DFT results

Compound, Space group, Method, Result, experimental value
ordered Hg₀.₅Cd₀.₅Te, "R32, #155", HSE06 hybrid DFT, "calculated smallest direct band-gap energy E_g,dir 0.65 eV", -
Ca₂CuZn₂P₃, "P3m1, #156", HSE06 hybrid DFT, "calculated smallest direct band-gap energy E_g,dir 1.32 eV", -
Ca₂InTaO₆, "P2₁/c, #14", GGA-PBE, "calculated smallest direct band-gap energy E_g,dir 3.99 eV", -
NaGaH₄, "I-42m, #121", HSE06 hybrid DFT, "calculated smallest direct band-gap energy E_g,dir 6.45 eV", -
Li₂Be(CO₃)₂, "C2, #5", PBE0, "calculated smallest direct band-gap energy E_g,dir 8.00 eV; theoretical density 1.95 g cm⁻³", -
TlZnCl₃, "Cmcm, #63", r2SCAN meta-GGA, "calculated smallest direct band-gap energy E_g,dir 4.08 eV", -
beta-ZrNI, -, HSE06 hybrid DFT, "calculated smallest direct band-gap energy E_g,dir 2.76 eV", -
PbF₂, "P4/nmm, #129", r²SCANh, "calculated smallest direct band-gap energy E_g,dir 5.28 eV; theoretical density 8.75 g cm⁻³; formation energy with respect to competing phases 28 meV atom⁻¹", "PbF2 (CaF2 type, Fm-3m): band gap = 5.0 eV (approximate); PbF2 (phase not stated): density = 8.24 g/cm³ (298 K)"
K₂CuAuCl₆, "C2/m, #12", HSE06 hybrid DFT, "calculated smallest direct band-gap energy E_g,dir 0.60 eV", -
CuAuBr₄, "P-1, #2", HSE06 hybrid DFT, "calculated smallest direct band-gap energy E_g,dir 1.31 eV", -
Bi₂InO₃I₃, "Pmmn, #59", HSE06 hybrid DFT, "calculated smallest direct band-gap energy E_g,dir 2.26 eV", -
CsGaTe2, Immm, HSE06 hybrid DFT, "calculated smallest direct band-gap energy E_g,dir 2.13 eV", -